Calculated properties

At the DFT-r2SCAN level, Hf3Fe2Ni (space group P4/mmm) shows a ΔH$_f$ of -0.23 eV per atom.
At the DFT-HSE06 level, Ca2 La1 Nb1 O6 (space group R3, no. 146) shows a calculated min. direct gap of 5.41 eV and a calculated E$_g$ (with SOC) of 5.27 eV.
According to DFT-HSE06, PdRhTe (space group Pnma) has a calculated energy band gap of 0.00 eV.
According to DFT-r2SCAN, Bi2 Mg1 Ni2 Ti1 (space group I-42d, no. 122) has an energy above the ground-state hull of 0.0 meV per atom, a cohesive energy of the solid of 3.70 eV per atom, a calculated density of 8.86 g/cm³ and a formation enthalpy with spin-orbit coupling of -0.280 eV per atom.
At the DFT-r2SCAN level, Ca3AsN (space group Pnma) shows a shear modulus μ of 49.5 GPa, a modulus of elasticity in tension of 119 GPa, a Poisson ratio (ν) of 0.20, a calculated density of 3.26 g/cm³, a bulk modulus B of 65.3 GPa and an A$_U$ of 0.02.
According to DFT-r2SCAN, TiV4Mo (space group P21/m) has an intraband plasma frequency of 3.03 eV, a Fermi velocity v$_F$ (rms) of 2.69 ×10⁵ m/s, a bulk resistivity × electron mean free path of 16.0 ×10⁻¹⁶ Ω m², a minimum unscreened plasma frequency of 2.35 eV, a maximum plasma frequency of 3.72 eV and a figure of merit ρλ along the optimal transport axis of 10.1 ×10⁻¹⁶ Ω m².
According to DFT-r2SCAN, Ca2Pt3Sn5 (space group Pnma) has a calculated energy band gap of 0.00 eV.
According to DFT-r2SCAN, As2 Ca1 Pd5 (space group Immm, no. 71) has an interband contribution to ε$_2$ at 0.5 eV of 74, an interband contribution to ε$_2$ at 0.75 eV of 45, an interband contribution to ε$_2$ at 1 eV of 26, an interband contribution to ε$_2$ at 1.25 eV of 18, an interband contribution to ε$_2$ at 1.5 eV of 16 and an interband contribution to ε$_2$ at 2 eV of 15.
According to r²SCAN + spin-orbit coupling, (NO2)TaF6 (space group Cmmm) has a spin-splitting energy ΔE (VB) of 0.00 meV, an α (VB spin splitting) of 0.00 eV Å, a conduction band spin-splitting energy of 0.00 meV and a k-linear conduction-band spin-splitting coefficient of 0.00 eV Å.
According to DFT-r2SCAN, ordered SrRh$_2$In$_{0.5}$Ga$_{1.5}$ (space group P-4m2, no. 115) has a hyperbolic bandwidth of 0.00 eV and an avg. Im ε$_{inter}$ for λ from 800 to 2500 nm of 43.
According to DFT-r2SCAN, Sc4Ag (space group I4/mmm) has a n(Sc 3d) per atom summed over filled states of 1.8, an occupied Sc 3d band center relative to the Fermi level of -1.01 eV, a n(Ag 4d) per atom summed over filled states of 9.7 and an occupied Ag 4d band center relative to the Fermi level of -5.37 eV.
According to DFT-r2SCAN, Ir1 Ni2 (space group C2/m, no. 12) has a magnetic moment on the iridium atom of 0.63 μB.